Q: What does HSE06 (relaxed in HSE06) give for O interstitial in 1:2:1 (In:Ga:Zn) amorphous In-Ga-Zn oxide (at a site where it rests at charge 0 as a peroxide ion, with O bonded to Ga at 1.91 Å, Zn at 1.94 Å, and O bonded to Ga at 1.87 Å) (remark: a learned potential made the glass; not checked against measurements, and a related check on crystals missed; one site in one model)?
A: The transition level below conduction band (0/-1) is 1.00 eV, the transition level below conduction band (-1/-2) is 1.32 eV, the transition level above valence band (0/-2) is 1.66 eV, the transition level above valence band (0/-1) is 1.82 eV and the transition level above valence band (-1/-2) is 1.50 eV.

Task: estimate the binary-encounter-Bethe (BEB) theory on Hartree-Fock orbitals with an ωB97M-V threshold result for gaseous SnMe3Et (name: ethyltrimethyltin) (remark: not checked against measurements).
Answer: total electron-impact ionization cross section at 10 eV 0.151 Å², total electron-impact ionization cross section at 12 eV 0.900 Å², total electron-impact ionization cross section at 15 eV 2.46 Å², total electron-impact ionization cross section at 20 eV 6.94 Å², total electron-impact ionization cross section at 30 eV 13.1 Å² and total electron-impact ionization cross section at 50 eV 17.8 Å²